Calculated properties

Task: estimate the r2SCAN result for cubic Fe3Ni (Pm-3n).
Answer: local magnetic moment on Fe 2.88 μ_B and local magnetic moment on Ni 0.87 μ_B

Q: What does r²SCAN+U give for monoclinic Cl8KPb2U (P2/m)?
A: The density of states effective mass for electrons is 1.1 mₑ, the conduction-band effective DOS at 300 K is 3e+19 per cm³, the energy difference from the first conduction band to the next with the same spin is 0.43 eV, the energy separation to the opposite-spin conduction band minimum is 0.02 eV, the hole density-of-states effective mass is 20 mₑ and the valence band effective density of states N_v at 300 K is 2.2e+21 per cm³.